Simulation summary

Crystal	System	Functional	Remark	O K-edge absorption onset at a cross section of 0.25 Mb [eV]	O K-edge XAS intensity-weighted average energy (IWAE, 528–548 eV) [eV]	Energy position of peak 1 of 2 in the O K-edge X-ray absorption near-edge structure [eV]	Position of the 2nd of 2 oxygen K-edge absorption peaks [eV]
a-InGaZnO$_4$ (cooling rate 270 K/ps)	O atom (neighbours Ga at 1.83 Å (which has 4 O), Ga at 1.87 Å (4 O), In at 2.16 Å (5 O); 2.41 Å from the defect) at an O vacancy (charge +2; the missing O was bonded to 3 In and 1 Ga; nearest metals In at 2.2 Å, In at 2.3 Å, Ga at 2.3 Å, In at 2.7 Å and In at 3.4 Å), 1 eV broadening, energies calibrated against the measured ZnO peak	r2SCAN with a full core hole	such values missed their lab check; a learned potential made the glass; the structure isn't a minimum in HSE06	532.70	538.28	534.7	543.3